Computed values

MACE-MPA-0 (machine-learned potential) run on Sc2MgN (space group P63/mmc) (remark: without LO-TO splitting) finished: highest zone-center phonon = 396 cm-1